Computed values

h-BN [P63/mmc], Al on B's site next to B on N's site, at the measured lattice, charge -1, spin 1/2, about Cs symmetry, nucleus: B with 3 N at 1.53 to 1.59 Å and 1 B at 1.82 Å, 1.82 Å from the atom with the most spin | PBEsol on HSE06 geometries | isotropic hyperfine parameter a for ¹¹B: -10.3 MHz | ¹¹B anisotropic hyperfine constant b (A∥ = a + 2b): 1.84 MHz | e²qQ/h for ¹¹B: 0.65 MHz | local spin population from Voronoi analysis: 0.007 electrons